Relaxed structures from a DFT study of the gas-phase ligand exchange Ta((CH3)3CN)(N(CH3)2)3 + SiH(CH3)3 → TaH((CH3)3CN)(N(CH3)2)2 + Si(CH3)3(N(CH3)2)

They can include metastable forms and fragments. Learned potentials proposed many of the starting structures.

The products' complex (13 C, 37 H, 4 N, 1 Si and 1 Ta atoms, singlet), relaxed in ωB97X-D3(BJ):
56
pbc="F F F"
Ta -0.642 -0.116 0.66
C -1.64 3.257 -1.051
H -1.013 3.669 -0.245
H -1.821 4.051 -1.795
H -2.606 2.967 -0.612
C -0.95 2.043 -1.695
C 0.392 2.498 -2.292
H 0.915 1.657 -2.772
H 1.042 2.908 -1.504
H 0.237 3.28 -3.053
C -1.844 1.462 -2.803
H -2.803 1.128 -2.381
H -2.047 2.214 -3.583
H -1.359 0.593 -3.272
N -0.725 1.041 -0.682
C 2.425 0.413 0.058
H 2.169 0.822 -0.926
H 3.504 0.186 0.088
H 2.204 1.176 0.817
N 1.613 -0.791 0.323
C 2.071 -1.416 1.579
H 3.074 -1.866 1.469
H 2.112 -0.655 2.369
H 1.367 -2.205 1.882
C -2.917 -1.513 2.008
H -3.46 -1.167 2.91
H -2.02 -2.057 2.345
H -3.559 -2.253 1.49
N -2.567 -0.411 1.132
C -3.746 0.246 0.611
H -4.38 -0.456 0.033
H -3.461 1.073 -0.05
H -4.374 0.658 1.427
C 0.358 2.252 2.475
H -0.454 2.798 2.999
H 1.283 2.398 3.071
H 0.503 2.73 1.496
N 0.043 0.852 2.307
C -0.177 0.178 3.567
H -1.015 0.623 4.14
H 0.722 0.195 4.217
H -0.426 -0.888 3.409
C 0.676 -1.525 -2.493
H 0.979 -2.154 -3.347
H 0.824 -0.474 -2.777
H -0.393 -1.676 -2.298
Si 1.732 -1.986 -1.035
H -0.623 -1.904 0.189
C 1.43 -3.733 -0.452
H 0.435 -3.868 -0.011
H 1.509 -4.392 -1.333
H 2.195 -4.063 0.269
C 3.52 -1.942 -1.616
H 3.673 -2.759 -2.341
H 4.238 -2.097 -0.795
H 3.78 -1 -2.124
